Calculated properties

* CaSn3Ta4O14 [R-3m]: GGA-PBEsol (remark: doubtful: the cell and its end members may not have kept one structure) excess enthalpy over a mechanical mixture of Fd3̄m Ca₂Ta₂O₇ and Fd3̄m Sn₂Ta₂O₇ -4.018 meV atom⁻¹